We ran r2SCAN+U on tetragonal Fe2Ba3O6 in I4/mmm and found that its calculated least direct gap is 2.13 eV.